[r2SCAN] PbLuCuSe2S (space group Cmcm): atomic volume = 22.4 Å³/atom